With r²SCAN+rVV10, we obtain for HfSnN2 (space group R3m) a formation enthalpy of -0.84 eV/atom.
Calculations on Al7O9 (space group C2/m) with r²SCAN yield a density ρ of 3.34 g/cc, a ΔE vs. competing phases of 128 meV atom⁻¹, a cohesive energy of 6.14 eV/atom and a DOS(E_F) of 0.04 per eV per atom.
Calculations on a (0001) slab of ScHf2Nb2Hg2B8 (space group P-3m1) with r²SCAN yield a vacuum work function of 4.63 eV.
Calculations on the scandium zirconium oxide Sc2Zr5O13 (space group R3) with r²SCAN yield a calculated E_g (direct) of 4.42 eV.
Calculations on Zn2ReAs3O13 (space group P-3) with r²SCAN+rVV10 yield a net magnetization of 0.00 μ_B/atom.
With r²SCAN+rVV10, we obtain for a (105) slab of thorium selenide ThSe (space group I41md) a surface energy of 1.22 J/m².
Calculations on Sn on Sb's site in InAlSb2 (space group P-4m2) with the study of a defect (r²SCAN+rVV10, against HSE06's band edges, with one trapped carrier's self-interaction removed) yield an E_f(defect) at E_F = (E_V + E_C)/2 for the most favorable chemical potentials of 0.34 eV.
With RPBE, we obtain for a (11-20) slab of K3Na3Ge4O (space group P63mc) (remark: relaxed again to a volume 9% larger than its try's) a RPBE ΔE_ads(*C) of 3.78 eV.